Computed values

Formula	Space group	Method	Remark	Enthalpy of mixing ΔH<sub>mix</sub> from the R-3m end members RhSb<sub>3</sub>S<sub>8</sub> and RhSb<sub>3</sub>Se<sub>8</sub> [meV/atom]
RhSb<sub>3</sub>Se<sub>3</sub>S<sub>5</sub>	Cm	HSE06+D3(BJ)	doubtful: it includes the strain energy of another functional's geometry	6.460